Computed values

r2SCAN+rVV10 run on film of bcc W(110) on orthorhombic IrGe(101) finished: ideal work of separation (W_sep) = 4.75 J/m^2, d_min (film–substrate) = 2.53 Å, work function difference (W minus IrGe) = -0.200 eV
r2SCAN+rVV10 run on film of orthorhombic Y3Ge4(001) on hexagonal ZrNi3(10-10) finished: ideal work of separation (W_sep) = 3.13 J/m^2, d_min (film–substrate) = 2.30 Å, work function difference (Y3Ge4 minus ZrNi3) = -0.590 eV